HISS gives an O vacancy with added F near the interface of amorphous La2O3 on amorphous SiO2 (0.5 Å into the amorphous La2O3 from interface 1) (remark: one site in one model; includes a wider rearrangement of the stack; the same calculation in HSE06 missed its lab check) a trap energy E_T − E_V for the +1/-1 transition, with respect to the a-La2O3 valence band of 3.98 eV.